Simulation summary

TiVMoCo (F-43m) by DFT-LDA (remark: doubtful: it includes the strain energy of another functional's geometry) -> enthalpy of formation -0.21 eV atom⁻¹
Ti2CoZn (P4/mmm) by PET-OMat-S (machine-learned potential) -> enthalpy of formation -0.28 eV atom⁻¹
ordered LaSe0.75S1.25 (P1) by vdW-DF-cx (remark: doubtful: it includes the strain energy of another functional's geometry) -> enthalpy of formation -2.08 eV atom⁻¹
Sr4TaSbN2O6 (Amm2) by SCAN (remark: doubtful: it includes the strain energy of another functional's geometry) -> enthalpy of formation -2.46 eV atom⁻¹
VRu3 (P6_3/mmc) by r2SCAN+SOC -> enthalpy of formation -0.12 eV atom⁻¹
Al2In2NPAs2 (Pmm2) by PET-OMAD-S (machine-learned potential) -> enthalpy of formation -0.26 eV atom⁻¹
Zr6Ru5Pd (Immm) by WC (remark: doubtful: it includes the strain energy of another functional's geometry) -> enthalpy of formation -0.64 eV atom⁻¹
ScNiSn (F-43m) by vdW-DF-cx (remark: doubtful: it includes the strain energy of another functional's geometry) -> enthalpy of formation -0.66 eV atom⁻¹